Computed values

Fe5Sn in P4/mmm by PET-OMat-S (machine-learned potential) => volume 13 Å³/atom
KBiNb2O6 in #121 by SevenNet-l3i5 (machine-learned potential) => volume 13 Å³/atom
calcium selenide (CaSe) in #166 by r2SCAN+D3(BJ) => volume 37 Å³/atom
V6CrGe in #200, +1.2% [001] uniaxial strain by MACE-MPA-0 (machine-learned potential) => volume 13 Å³/atom
La2Cu2AlInGa4 in #25, +0.75% biaxial strain parallel to (100) by HSE06 => volume 20 Å³/atom
PbHgTe2 in #12 by PBEsol => volume 30 Å³/atom
Ru6CoSi7 in P4/mmm by MACE-MPA-0 (machine-learned potential) => volume 12 Å³/atom
Co2NiPd in #129 by r2SCAN => volume 12 Å³/atom